Simulation summary

At the transition-state theory on optB88-vdW//r²SCAN+rVV10 level, the reaction [C6H17NSi2]H* + Hf(NMe2)4 → [C6H17NSi2]Hf(NMe2)3* + HNMe2 (Hf(NMe2)4 = tetrakis(dimethylamido)hafnium) at a full inhibitor layer of hexamethyldisilazane (bound by SiMe3(NHSiMe3) → Si2C6H18N* + ½ H2; 2.0 per nm²) on bare W(110) surface (1.48 nm² cell, gas at 10 Pa) (remark: not checked against measurements; with estimated vibrations) shows a log10 of the net turnover frequency in s⁻¹ at 150 °C, neglecting competing reactions of -5.0, a log10 of the net turnover frequency in s⁻¹ at 250 °C, neglecting competing reactions of -5.4 and a log10 of the net turnover frequency in s⁻¹ at 350 °C, neglecting competing reactions of -5.6. At the r²SCAN on r²SCAN+rVV10 geometries level, an N atom (bonded to 2 H, and to 2 Ru of the surface) of intact adsorbed NH2 on pristine Ru(0001) (coverage 0.99 per nm²) shows a ground-state Bader charge of N of -1.16 e, a N Bader charge (core-hole state, incl. hole charge) of -1.23 e and a gain in QTAIM electron population of the adsorbate due to the core hole (exaggerates the charge transfer) of 0.61. According to r²SCAN+rVV10, one Ru atom on free-standing pristine monolayer 1H-MoS₂, at 6% biaxial tension (remark: not checked against measurements; may not be converged; assumes that the spin changes freely) has a ΔE‡ for passage through the sheet from the most stable site of 1.39 eV. According to rev-vdW-DF2, SiClCH2CHCH2 adsorbed on Si-terminated NiSi2(111) (remark: this method missed its lab check) has a ΔE_f [CH₄(g)/SiH₄(g)/HCl(g)/H₂(g) reference] of 0.87 eV.